the reactant complex of the gas-phase abstraction Ti(N(CH3)2)2Cl2 + H → Ti(N(CH3)2)2Cl + HCl, doublet by ωB97X-D3(BJ) → net unpaired spin population on the atoms from the first reactant 0.86
uncovered (111) face of iridium, band of the antisymmetric deformation of CH3 bonded to C (4 modes per cell) at the reacting site after the step ZnEt* → Zn* + Et* (earlier: ZnEt2 dissociates at its bond to Et), supercell cross-section 1.0 nm² by r2SCAN+rVV10 (remark: such values missed their lab check in r2SCAN+rVV10; noisy force constants; the product may have lower forms) → mean harmonic wavenumber weighted by IR intensity 1444 cm-1, harmonic wavenumber after deuteration (H → D) 1050 cm-1